Task: estimate the DFT (r2SCAN) result for ZnCrSnS4 (Imma).
Answer: total magnetic moment per atom 0.39 μ_B/atom

Q: What does DFT (r2SCAN) give for ZrTiSn (P4/nmm)?
A: The CIE 1976 lightness is 76, the CIELAB a* is 2, the b* coordinate in CIELAB colour space is -1 and the C*_ab is 3.

Q: What does r2SCAN+U give for monoclinic Pb4VSb3O13 (Cm, #8)?
A: The average Bader volume of Pb is 21.1 Å^3, the average Bader volume of V is 8.2 Å^3, the average Bader volume of Sb is 9.0 Å^3 and the average Bader volume of O is 13.1 Å^3.

Q: What does r2SCAN+rVV10 give for orthorhombic Cs2BeZrSe4 (Fddd, #70)?
A: The n(Cs 5p) per atom summed over filled states is 6.0, the normalized first moment of the occupied Cs 5p projected density of states about the VBM is -7.98 eV, the n(Zr 4d) per atom summed over filled states is 2.8, the n(Se 4p) per atom summed over filled states is 4.7 and the normalized first moment of the occupied Se 4p projected density of states about the VBM is -1.60 eV.

Task: estimate the DFT (r2SCAN) result for cubic ScRuPdGa (F-43m, #216).
Answer: bare intraband plasma frequency ħω_p 2.92 eV, energy of the lowest-lying plasmon 14.08 eV, fraction of incident sunlight absorbed by an opaque specimen 46 %, luminous transmittance of a 10 nm thick film 30 % and mean imaginary dielectric constant ε₂ due to interband transitions at wavelengths of 800 to 2500 nm 42

Task: estimate the DFT (r2SCAN) result for orthorhombic Sr3Pd3In8 (Immm, #71).
Answer: ħω_p 3.39 eV, root-mean-square Fermi velocity 5.96 ×10⁵ m/s, electrical resistivity times electron MFP 26.9 ×10⁻¹⁶ Ω m², lowest plasma frequency ω_p 3.02 eV, largest intraband plasma frequency 3.83 eV and ρλ along the most favorable axis 19.8 ×10⁻¹⁶ Ω m²

Q: What does hybrid DFT (HSE06) give for monoclinic Li3Ca2MoO6 (C2/m, #12)?
A: The calculated band-gap energy is 1.84 eV.

Task: estimate the DFT (r2SCAN) result for Y3Mg2Zn2 (C2/m).
Answer: hyperbolic spectral bandwidth Δ(ħω) 0.00 eV and mean imaginary dielectric constant ε₂ due to interband transitions at wavelengths of 800 to 2500 nm 28

Task: estimate the r2SCAN+rVV10 result for rhombohedral MgSn4Te5 (R-3m, #166).
Answer: ⟨q_Bader⟩(Mg) 1.61 e, ⟨q_Bader⟩(Sn) 0.71 e and ⟨q_Bader⟩(Te) -0.89 e

Task: estimate the hybrid DFT (HSE06) result for monoclinic KCdFe2Br8 (C2/m, #12).
Answer: magnitude of the largest Fe magnetic moment within atomic spheres 3.95 μ_B and magnitude of the largest Br magnetic moment within atomic spheres 0.17 μ_B

Q: What does DFT (r2SCAN) give for orthorhombic Mg6In5Bi (Cmmm, #65)?
A: The n(In 5s) per atom summed over filled states is 1.5, the barycentre of the filled part of the In 5s band referenced to the Fermi energy is -5.38 eV, the n(In 5p) per atom summed over filled states is 2.8, the barycentre of the filled part of the In 5p band referenced to the Fermi energy is -2.98 eV, the n(Bi 6s) per atom summed over filled states is 1.9 and the barycentre of the filled part of the Bi 6s band referenced to the Fermi energy is -11.16 eV.

Task: estimate the DFT (r2SCAN) result for tetragonal LaAgSn2 (P4/nmm, #129).
Answer: bulk resistivity times mean free path along the axis where the product is largest 41.7 ×10⁻¹⁶ Ω m²

Q: What does DFT (r2SCAN) give for hexagonal YPt2B (P6_222, #180)?
A: The interband imaginary permittivity ε″ at 0.5 eV is 31, the interband imaginary permittivity ε″ at 0.75 eV is 36, the interband imaginary permittivity ε″ at 1 eV is 43, the interband imaginary permittivity ε″ at 1.25 eV is 31, the interband imaginary permittivity ε″ at 1.5 eV is 27 and the interband imaginary permittivity ε″ at 2 eV is 21.

Task: estimate the DFT (r2SCAN) result for ZrV4W (F-43m).
Answer: μ_Zr 0.03 μ_B and μ_V 0.07 μ_B

Q: What does DFT (r2SCAN) give for orthorhombic GaTa2V2Se8 (Imm2, #44)?
A: The Ga–Se nearest-neighbor distance is 2.42 angstrom, the Ta–Se nearest-neighbor distance is 2.44 angstrom and the V–Se nearest-neighbor distance is 2.54 angstrom.

Task: estimate the r2SCAN+rVV10 result for monoclinic C8H13ClN2O4Pd (P2_1/m, #11).
Answer: effective electron mass in the b direction 12 mₑ